Relaxed structures from a DFT study of S on P's site at the Ga core of the 30° Shockley partial in GaP (F-43m)

They can include metastable forms and reference structures, such as a clean host or a free molecule. Learned potentials proposed many of the starting structures, and made any amorphous part.

The defect in the dipole's cell (Ga288P287S, charge -1), relaxed in r2SCAN:
576
Lattice="20.6184 -18.908 0.9328 19.5518 18.908 -0.8187 0 0 15.4207" pbc="T T T"
P 12.017 9.043 -0.342
Ga 27.624 9.864 -0.277
P 16.532 5.894 -0.174
Ga 25.435 6.692 -0.198
P 18.742 9.035 -0.154
P 25.416 9.045 -0.199
Ga 14.26 9.821 -0.222
P 14.286 12.19 -0.196
P 21.071 2.744 -0.066
Ga 16.583 3.532 -0.111
Ga 23.283 3.537 -0.092
P 23.224 5.894 -0.143
Ga 18.76 6.675 -0.143
Ga 20.969 9.823 -0.148
P 20.979 12.182 -0.114
Ga 16.529 12.967 -0.123
Ga 23.204 12.978 -0.142
P 23.241 15.333 -0.068
Ga 14.517 0.383 0.034
Ga 21.176 0.385 0.045
P 16.591 15.329 -0.038
Ga 18.836 16.129 -0.01
P 12.335 -0.41 0.104
Ga 25.827 -2.751 0.23
Ga 12.434 -2.762 0.251
P 28.169 -6.676 0.391
Ga 10.291 -5.923 0.418
P 10.258 -3.596 0.408
P 30.421 -3.452 0.387
Ga 30.407 -5.846 0.483
P 8.072 -6.708 0.572
Ga 5.911 -2.759 0.7
Ga 32.682 -2.706 0.827
P 6.019 -0.4 0.879
Ga 3.847 0.394 0.912
P 39.623 -0.41 1.079
Ga 37.432 0.394 1.13
P 32.858 -0.338 1.23
P 4.075 2.758 1.165
Ga 6.356 3.509 1.246
P 6.394 5.886 1.333
Ga 33.239 3.632 1.431
P 33.191 5.963 1.473
Ga 8.647 6.648 1.501
P 10.975 2.688 1.641
S 30.95 2.919 1.618
Ga 28.744 6.754 1.61
P 28.743 9.092 1.63
Ga 10.895 9.852 1.56
Ga 13.192 3.516 1.735
P 13.16 5.886 1.661
P 26.554 5.914 1.724
Ga 15.394 6.672 1.739
P 15.386 9.038 1.718
Ga 24.299 9.825 1.739
P 9.077 -0.541 1.796
P 17.719 2.746 1.838
P 24.405 2.748 1.839
Ga 19.94 3.529 1.849
Ga 26.601 3.559 1.775
P 19.883 5.888 1.793
Ga 22.103 6.676 1.784
P 22.08 9.033 1.776
Ga 17.622 9.82 1.771
P 17.64 12.183 1.806
P 24.298 12.176 1.771
Ga 19.874 12.973 1.824
P 28.881 -0.386 1.874
Ga 24.531 0.388 1.935
P 19.927 15.334 1.907
Ga 22.163 16.137 1.885
P 15.617 -0.396 2.002
P 22.324 -0.405 1.971
Ga 11.162 0.336 2.022
Ga 17.83 0.388 1.975
P 18.007 -16.144 2.126
Ga 20.24 -15.347 2.098
P 20.234 -3.546 2.103
Ga 15.75 -2.752 2.117
Ga 22.455 -2.764 2.108
P 20.3 -12.985 2.169
Ga 15.874 -12.178 2.22
Ga 22.537 -12.201 2.184
P 15.867 -9.825 2.24
P 22.554 -9.837 2.207
Ga 18.092 -9.044 2.202
P 18.068 -6.687 2.181
P 24.783 -6.694 2.222
Ga 13.599 -5.894 2.246
Ga 20.291 -5.905 2.171
P 13.544 -3.541 2.192
P 26.976 -3.535 2.201
Ga 29.208 -2.719 2.241
Ga 24.793 -9.061 2.252
Ga 27.018 -5.903 2.292
Ga 30.941 0.581 2.299
P 29.282 -9.872 2.396
Ga 11.411 -9.029 2.352
P 11.384 -6.679 2.359
P 31.533 -6.67 2.445
Ga 9.161 -2.759 2.356
Ga 6.961 -5.936 2.522
P 6.976 -3.602 2.591
Ga 33.784 -5.913 2.652
P 33.835 -3.544 2.735
Ga 36.106 -2.783 2.83
Ga 7.255 0.368 2.836
P 2.758 -0.402 2.854
Ga 0.558 0.396 2.917
P 36.33 -0.421 3.038
Ga 34.143 0.349 3.131
P 7.479 2.722 3.198
P 34.229 2.744 3.33
Ga 32.102 6.744 3.426
Ga 9.762 3.437 3.486
P 9.773 5.835 3.468
P 29.864 6.027 3.526
P 12.015 9.041 3.515
Ga 29.832 3.721 3.639
Ga 12.009 6.656 3.562
Ga 14.256 9.825 3.633
Ga 27.631 9.848 3.581
P 14.349 2.735 3.701
P 27.712 2.746 3.689
Ga 16.578 3.524 3.747
P 16.527 5.887 3.682
P 23.227 5.893 3.71
Ga 18.757 6.671 3.714
Ga 25.439 6.694 3.661
P 18.74 9.032 3.701
P 25.417 9.045 3.656
Ga 20.968 9.821 3.708
P 14.278 12.196 3.66
P 20.98 12.181 3.743
Ga 16.523 12.969 3.736
Ga 23.206 12.975 3.716
Ga 27.792 0.359 3.825
P 21.074 2.743 3.784
Ga 23.283 3.535 3.762
P 16.577 15.332 3.826
P 23.248 15.334 3.795
Ga 18.822 16.13 3.847
P 18.994 -0.402 3.895
P 25.601 -0.409 3.901
Ga 14.47 0.378 3.927
Ga 21.199 0.385 3.884
P 21.337 -16.141 4.017
Ga 23.587 -15.353 4.028
P 16.893 -3.546 4.039
Ga 19.105 -2.759 4.017
P 12.25 -0.415 4.026
Ga 16.904 -15.346 4.064
P 16.963 -12.984 4.133
P 23.647 -12.987 4.113
Ga 19.192 -12.197 4.103
P 19.203 -9.835 4.126
Ga 21.433 -9.053 4.129
P 21.415 -6.692 4.107
Ga 16.949 -5.901 4.106
Ga 23.646 -5.915 4.135
P 23.589 -3.554 4.059
Ga 12.426 -2.764 4.129
Ga 25.815 -2.762 4.095
Ga 25.896 -12.214 4.18
P 12.541 -9.826 4.247
P 25.919 -9.841 4.195
Ga 14.759 -9.039 4.176
P 14.733 -6.689 4.156
P 28.172 -6.672 4.246
P 30.439 -3.45 4.241
Ga 28.163 -9.056 4.297
Ga 10.268 -5.89 4.31
Ga 30.412 -5.844 4.335
P 10.22 -3.528 4.324
P 8.066 -6.716 4.432
Ga 5.929 -2.785 4.559
Ga 32.727 -2.744 4.672
P 6.107 -0.421 4.743
Ga 3.902 0.394 4.793
Ga 31.006 0.635 4.772
P 39.586 -0.407 4.936
Ga 37.386 0.395 5.006
P 4.08 2.761 5.024
P 33.048 -0.415 5.078
Ga 6.345 3.535 5.103
P 6.391 5.902 5.191
Ga 33.196 3.628 5.284
P 33.213 5.966 5.327
P 31 2.878 5.446
Ga 8.645 6.654 5.358
Ga 10.893 9.854 5.416
P 10.937 2.664 5.508
P 13.148 5.868 5.519
Ga 28.751 6.742 5.496
P 28.746 9.079 5.492
Ga 13.184 3.493 5.595
Ga 26.599 3.551 5.622
P 19.886 5.888 5.647
P 26.555 5.907 5.578
Ga 15.387 6.662 5.594
Ga 22.107 6.674 5.638
P 15.381 9.03 5.571
P 22.079 9.03 5.631
Ga 17.618 9.813 5.625
Ga 24.299 9.817 5.597
P 24.292 12.168 5.633
P 29.056 -0.345 5.726
P 17.731 2.745 5.689
P 24.399 2.746 5.693
Ga 19.949 3.53 5.702
P 17.638 12.176 5.658
Ga 19.87 12.968 5.678
Ga 22.151 16.135 5.739
P 15.685 -0.408 5.82
P 22.303 -0.409 5.834
Ga 17.88 0.388 5.807
Ga 24.5 0.386 5.815
P 19.92 15.329 5.757
P 17.99 -16.142 5.98
Ga 20.228 -15.346 5.951
P 20.295 -12.984 6.025
Ga 22.533 -12.199 6.039
P 18.069 -6.686 6.035
Ga 20.292 -5.905 6.026
P 13.581 -3.571 6.027
P 20.232 -3.547 5.958
Ga 15.78 -2.765 5.962
Ga 22.452 -2.766 5.965
Ga 11.168 0.342 6.019
Ga 15.879 -12.171 6.075
P 15.873 -9.821 6.094
P 22.553 -9.834 6.062
Ga 24.794 -9.056 6.112
Ga 18.095 -9.041 6.057
P 24.787 -6.688 6.079
Ga 13.62 -5.923 6.092
Ga 27.025 -5.892 6.147
P 26.995 -3.521 6.053
Ga 29.233 -2.688 6.091
Ga 11.425 -9.076 6.19
P 11.415 -6.74 6.178
P 29.281 -9.868 6.252
P 31.529 -6.669 6.302
Ga 6.957 -5.961 6.386
Ga 9.167 -2.888 6.365
Ga 33.78 -5.915 6.518
P 6.952 -3.621 6.473
P 33.823 -3.548 6.616
Ga 36.086 -2.77 6.695
P 2.737 -0.402 6.689
Ga 0.546 0.4 6.748
Ga 7.069 0.386 6.76
P 36.257 -0.403 6.923
P 7.457 2.725 7.049
P 9.161 -0.605 7.08
Ga 34.056 0.421 7.051
P 34.235 2.788 7.194
P 9.765 5.836 7.325
Ga 32.096 6.724 7.278
Ga 9.758 3.443 7.362
Ga 29.88 3.606 7.407
P 29.876 5.955 7.388
Ga 12.006 6.655 7.419
P 12.013 9.038 7.369
Ga 27.625 9.836 7.438
P 27.706 2.772 7.546
P 16.534 5.894 7.536
Ga 25.439 6.68 7.518
P 25.415 9.032 7.512
Ga 14.256 9.817 7.488
P 14.282 12.185 7.514
Ga 27.87 0.419 7.623
P 14.375 2.736 7.552
P 21.076 2.742 7.641
Ga 16.596 3.534 7.598
Ga 23.287 3.534 7.62
P 23.225 5.89 7.566
Ga 18.763 6.674 7.568
P 18.74 9.033 7.556
Ga 20.967 9.819 7.564
P 20.971 12.177 7.599
Ga 16.524 12.965 7.587
Ga 23.195 12.966 7.575
P 25.662 -0.396 7.729
Ga 14.625 0.386 7.747
Ga 21.192 0.384 7.749
P 16.582 15.327 7.671
P 23.216 15.322 7.652
Ga 18.823 16.129 7.699
P 12.471 -0.45 7.827
P 18.989 -0.402 7.759
P 21.331 -16.14 7.868
Ga 23.581 -15.35 7.887
Ga 16.906 -15.34 7.931
P 16.899 -3.549 7.898
P 23.596 -3.547 7.912
Ga 19.109 -2.76 7.874
Ga 25.824 -2.752 7.942
P 16.963 -12.978 7.991
P 23.644 -12.986 7.967
Ga 19.191 -12.193 7.96
Ga 25.894 -12.219 8.045
P 19.204 -9.831 7.982
Ga 14.757 -9.049 8.033
Ga 21.434 -9.05 7.986
P 14.737 -6.698 8.016
P 21.417 -6.688 7.962
Ga 16.951 -5.905 7.963
Ga 23.649 -5.909 7.99
Ga 12.494 -2.815 7.971
P 12.54 -9.841 8.107
P 25.917 -9.845 8.055
P 28.167 -6.674 8.103
Ga 10.324 -6.058 8.147
P 30.424 -3.452 8.101
Ga 28.16 -9.057 8.154
Ga 30.406 -5.843 8.193
P 10.348 -3.75 8.155
P 8.075 -6.737 8.287
Ga 5.877 -2.782 8.425
Ga 32.692 -2.706 8.538
P 5.924 -0.417 8.625
Ga 3.77 0.408 8.67
P 39.604 -0.409 8.776
Ga 37.416 0.397 8.832
P 32.864 -0.356 8.941
P 4.059 2.763 8.887
Ga 6.344 3.508 8.981
P 6.389 5.883 9.054
Ga 33.166 3.61 9.155
P 33.204 5.955 9.189
Ga 8.642 6.648 9.221
P 10.989 2.682 9.345
P 30.955 2.888 9.331
Ga 28.756 6.735 9.326
P 28.749 9.073 9.343
Ga 10.892 9.851 9.271
P 9.224 -0.619 9.367
Ga 13.214 3.516 9.445
P 13.162 5.885 9.37
P 26.56 5.903 9.436
Ga 15.397 6.672 9.449
P 15.384 9.037 9.429
P 17.735 2.748 9.547
Ga 26.609 3.544 9.491
P 19.889 5.891 9.503
Ga 22.11 6.676 9.495
P 22.084 9.033 9.486
Ga 17.619 9.818 9.482
Ga 24.304 9.821 9.45
P 17.633 12.18 9.517
P 24.303 12.173 9.483
Ga 19.865 12.968 9.537
P 28.885 -0.394 9.592
Ga 24.531 0.387 9.648
P 24.406 2.746 9.552
Ga 19.953 3.533 9.559
P 19.906 15.328 9.617
Ga 22.134 16.132 9.603
P 15.698 -0.405 9.705
P 22.324 -0.405 9.684
Ga 11.324 0.35 9.7
Ga 17.888 0.391 9.682
P 18.003 -16.142 9.836
Ga 20.232 -15.344 9.81
P 20.236 -3.545 9.816
Ga 15.792 -2.764 9.824
Ga 22.456 -2.763 9.82
P 20.296 -12.982 9.88
Ga 15.869 -12.176 9.933
Ga 22.532 -12.2 9.897
P 22.551 -9.836 9.919
Ga 18.093 -9.041 9.913
P 18.07 -6.685 9.894
P 24.778 -6.695 9.936
Ga 20.293 -5.903 9.882
P 13.598 -3.575 9.902
P 26.971 -3.54 9.911
Ga 30.936 0.626 9.95
P 15.871 -9.824 9.954
Ga 24.79 -9.061 9.97
Ga 13.627 -5.928 9.953
Ga 27.014 -5.904 10.004
Ga 9.217 -2.906 10.034
Ga 29.201 -2.716 9.951
P 29.279 -9.873 10.107
Ga 11.433 -9.095 10.062
P 11.432 -6.766 10.069
P 31.531 -6.672 10.155
Ga 6.969 -5.945 10.235
P 6.982 -3.6 10.301
Ga 33.783 -5.918 10.364
P 33.834 -3.553 10.447
Ga 36.1 -2.782 10.541
Ga 7.237 0.319 10.51
P 2.675 -0.408 10.571
Ga 0.499 0.402 10.626
P 36.326 -0.421 10.746
Ga 34.14 0.359 10.84
P 7.516 2.675 10.894
P 34.247 2.752 11.037
Ga 32.099 6.735 11.134
Ga 9.795 3.425 11.216
P 9.778 5.826 11.174
P 12.015 9.041 11.224
Ga 29.88 3.7 11.267
P 29.862 6.021 11.254
Ga 12.012 6.657 11.274
Ga 14.256 9.824 11.345
Ga 27.634 9.844 11.289
P 14.369 2.741 11.409
P 27.727 2.756 11.411
P 16.534 5.893 11.391
P 23.231 5.893 11.422
Ga 18.763 6.674 11.423
Ga 25.444 6.69 11.368
P 18.743 9.034 11.41
P 25.42 9.042 11.367
Ga 20.97 9.822 11.418
P 14.276 12.195 11.373
Ga 16.52 12.968 11.448
Ga 23.204 12.975 11.425
Ga 27.794 0.371 11.532
P 21.079 2.745 11.499
Ga 16.592 3.532 11.454
Ga 23.29 3.535 11.475
P 20.979 12.18 11.451
P 16.571 15.33 11.538
P 23.242 15.33 11.494
P 19.002 -0.399 11.623
P 25.603 -0.408 11.614
Ga 14.547 0.384 11.598
Ga 21.206 0.387 11.603
Ga 18.814 16.13 11.562
P 21.324 -16.139 11.731
Ga 19.112 -2.757 11.734
P 12.364 -0.424 11.67
Ga 16.904 -15.345 11.78
Ga 23.576 -15.349 11.754
P 16.964 -12.982 11.845
P 23.642 -12.985 11.826
Ga 19.19 -12.193 11.816
P 19.201 -9.832 11.84
Ga 21.431 -9.051 11.842
P 21.412 -6.69 11.82
Ga 16.954 -5.9 11.823
Ga 23.644 -5.913 11.847
P 23.587 -3.552 11.772
P 16.902 -3.545 11.762
Ga 12.46 -2.783 11.81
Ga 25.814 -2.76 11.804
Ga 25.895 -12.225 11.906
P 25.919 -9.849 11.91
Ga 14.761 -9.041 11.892
P 14.74 -6.691 11.881
P 30.437 -3.45 11.949
P 12.548 -9.836 11.979
Ga 28.161 -9.058 12.01
P 28.17 -6.675 11.956
Ga 10.304 -5.959 11.983
Ga 30.41 -5.843 12.045
P 10.286 -3.627 11.976
P 8.079 -6.722 12.139
Ga 5.912 -2.757 12.268
Ga 32.727 -2.744 12.38
P 6.026 -0.405 12.426
Ga 31.001 0.611 12.432
Ga 3.848 0.388 12.477
P 39.566 -0.408 12.657
Ga 37.373 0.394 12.719
P 4.079 2.751 12.731
P 33.05 -0.419 12.784
Ga 6.371 3.471 12.825
P 6.401 5.861 12.898
Ga 33.191 3.624 12.976
P 33.213 5.964 13.04
P 31.001 2.859 13.145
Ga 8.648 6.641 13.069
Ga 10.893 9.851 13.126
P 9.077 -0.558 13.212
P 10.982 2.678 13.208
P 13.162 5.884 13.226
Ga 28.751 6.751 13.197
P 28.746 9.088 13.211
Ga 13.199 3.513 13.302
Ga 26.609 3.553 13.323
P 26.557 5.911 13.293
Ga 15.396 6.672 13.303
Ga 22.108 6.678 13.348
P 15.386 9.037 13.282
P 22.083 9.034 13.341
Ga 17.622 9.818 13.335
Ga 24.303 9.826 13.304
P 24.302 12.177 13.336
P 29.058 -0.348 13.432
P 17.729 2.748 13.403
P 24.407 2.749 13.412
Ga 19.947 3.531 13.414
P 19.888 5.89 13.358
P 17.64 12.179 13.368
Ga 19.873 12.97 13.388
Ga 22.156 16.135 13.445
P 15.663 -0.399 13.549
Ga 17.863 0.391 13.53
Ga 24.501 0.388 13.526
P 19.924 15.33 13.465
P 22.303 -0.406 13.555
Ga 11.162 0.318 13.573
P 17.99 -16.143 13.696
Ga 20.225 -15.345 13.669
P 20.293 -12.983 13.737
Ga 20.29 -5.902 13.741
P 13.568 -3.551 13.75
P 20.231 -3.544 13.678
Ga 15.768 -2.756 13.677
Ga 22.451 -2.763 13.68
Ga 15.878 -12.169 13.784
Ga 22.531 -12.197 13.753
P 15.872 -9.818 13.813
P 22.553 -9.833 13.773
Ga 24.793 -9.057 13.822
Ga 18.094 -9.038 13.771
P 18.067 -6.682 13.755
P 24.786 -6.689 13.789
Ga 13.612 -5.904 13.806
P 26.993 -3.524 13.762
Ga 29.228 -2.688 13.796
Ga 11.421 -9.055 13.91
P 11.408 -6.717 13.908
Ga 27.024 -5.894 13.856
Ga 9.174 -2.759 13.907
P 29.281 -9.877 13.96
P 31.529 -6.67 14.012
Ga 6.966 -5.928 14.087
Ga 33.778 -5.914 14.231
P 6.978 -3.593 14.158
P 33.821 -3.544 14.328
Ga 36.086 -2.773 14.409
P 2.728 -0.405 14.395
Ga 7.305 0.313 14.432
Ga 0.544 0.399 14.462
P 36.261 -0.406 14.646
Ga 34.058 0.411 14.749
P 7.507 2.688 14.771
P 34.23 2.779 14.89
Ga 29.863 3.636 15.037
P 9.778 5.834 15.03
Ga 32.099 6.748 14.976
Ga 9.78 3.436 15.063
P 29.881 5.971 15.106
Ga 12.011 6.66 15.127
Ga 27.874 0.414 15.316
P 14.362 2.742 15.264
P 27.718 2.772 15.268
P 25.666 -0.393 15.44
P 18.967 -0.399 15.483
P 21.337 -16.141 15.578
Ga 23.589 -15.353 15.593
Ga 16.911 -15.339 15.643
P 16.881 -3.54 15.618
P 23.599 -3.545 15.624
Ga 19.095 -2.757 15.59
P 16.964 -12.979 15.701
P 23.648 -12.988 15.675
Ga 19.193 -12.193 15.673
Ga 25.901 -12.228 15.745
P 19.205 -9.832 15.694
Ga 14.752 -9.033 15.745
Ga 21.435 -9.049 15.697
P 14.723 -6.681 15.736
P 21.419 -6.688 15.674
Ga 16.94 -5.896 15.679
Ga 23.65 -5.908 15.7
P 25.921 -9.851 15.759
P 12.531 -9.815 15.832
Ga 28.163 -9.061 15.862
